RuPt (space group No. 166) by GGA-PBEsol (remark: without LO-TO splitting) => highest optical phonon frequency at Γ 272 cm^-1